formula, space group, system, functional, "computed direct gap Eg,dir [eV]"
LuSeO3F, P21/m, "(010) surface, 3.4 Å film", HISS, 6.420